Calculations on near-interface Hf_Ga in an a-Al$_2$O$_3$/a-InGaZnO$_4$ stack (distance to interface 2 = 0.4 Å, in a-InGaZnO$_4$, O coordination number 5) with TASK (remark: one site in one model; shallow levels aren't counted) yield a stable charge across the gap of amorphous InGaZnO4 of 1 e.